Computed values

At the r2SCAN+rVV10 level, Tl₂BeSnSe₄ (space group I-4, no. 82) shows an energy above hull (E_hull) of 59 meV atom⁻¹, an E_coh per atom of 3.40 eV/atom, a crystallographic density D_x of 6.48 g/cc and a formation energy with SOC of -0.499 eV/atom.
According to r2SCAN, Hf5Re24 (space group I-43m) has an unscreened free-electron (Drude) plasma energy of 1.74 eV, a percentage of solar radiation absorbed by an opaque slab of 40 %, a visible transmittance T_vis at a film thickness of 10 nm of 11 % and a ⟨ε_2^inter⟩ (800–2500 nm) of 48.
At the HSE06 level, C₃₀H₁₆CuN₆O₂ (space group P-1, no. 2) shows a calculated E_gap of 0.52 eV.
At the r2SCAN level, AgZn₄Al (space group C2/c, no. 15) shows a Fermi-level density of states of 0.21 per eV per atom.